Simulation summary

AsC7S8Y16 (space group #2) / HSE06 / formation energy from the elements: -1.52 eV per atom
La2AlRuO6 (space group R-3) / r2SCAN / formation energy from the elements: -2.97 eV per atom
CuKNa2O2 (space group #139) / r2SCAN / formation energy from the elements: -1.23 eV per atom
Ge6N11Y3 (space group #100) / r²SCAN+rVV10 / formation energy from the elements: -0.73 eV per atom
GaTi2W (space group #225) / r2SCAN / formation energy from the elements: -0.28 eV per atom
Rb2MgO2 (space group Ibam) / r²SCAN+rVV10 / formation energy from the elements: -1.89 eV per atom
GdIrMg2 (space group #63) / r2SCAN / formation energy from the elements: -0.48 eV per atom
Fe2Zn3 (space group #139) / r2SCAN / formation energy from the elements: -0.01 eV per atom
BaIn9Ni2 (space group #191) / r²SCAN+rVV10 / formation energy from the elements: -0.28 eV per atom
AlAu2 (space group #62) / r2SCAN / formation energy from the elements: -0.32 eV per atom [experiment: AlAu2 (γ): formation enthalpy -104.7 kJ/mol]
Cd2O5Te (space group #14) / r2SCAN / formation energy from the elements: -1.25 eV per atom
LaRhZr (space group #139) / r²SCAN+rVV10 / formation energy from the elements: -0.50 eV per atom
Sc8C5 (space group R-3m) / r²SCAN+rVV10 / formation energy from the elements: -0.60 eV per atom
TaB (space group Cmcm) / r²SCAN+rVV10 / formation energy from the elements: -0.90 eV per atom
cadmium diarsenide (space group #98) / HSE06 / formation energy from the elements: -0.13 eV per atom [experiment: formation enthalpy -17.5 kJ/mol (tetragonal, 298 K)]
CuGaSTe (space group #9) / r²SCANh / formation energy from the elements: -0.54 eV per atom
spinel CdO4Rh2 / r2SCAN / formation energy from the elements: -1.06 eV per atom
Ac2As3H3O9 (space group #62) / r2SCAN / formation energy from the elements: -1.88 eV per atom
BEL (space group #15) / r2SCAN / formation energy from the elements: -3.36 eV per atom
copper cadmium tin selenide (space group #121) / LDA / formation energy from the elements: -0.33 eV per atom
Cu3AsS4 (space group Pmn21) / r²SCAN+rVV10 / formation energy from the elements: -0.28 eV per atom [experiment: formation enthalpy -179 kJ/mol (enargite, 298.15 K)]
TaCd7Zn8Sn16Sb32 (space group P-4) / r²SCAN+rVV10 / formation energy from the elements: -0.02 eV per atom
AlGe3Pt4 (space group #6) / r2SCAN / formation energy from the elements: -0.63 eV per atom
Ag5ClI4 (space group #160) / r²SCAN+rVV10 / formation energy from the elements: -0.30 eV per atom